Computed values

According to HSE06, an N vacancy with added H and F near the interface of Si3N4 on the polar faces of GaN (1.2 Å into the amorphous Si3N4 from interface 1, the Ga face, (0001), of GaN against Si3N4) (remark: one site in one model; not checked against measurements) has an E$_{pass}$ with H$_{2}$ and F$_{2}$ molecules, E$_{F}$ at midgap of GaN, negative means exothermic of -4.83 eV and a passivation reaction energy (negative if exothermic) from HF (Fermi level at mid-gap of GaN) of -1.93 eV.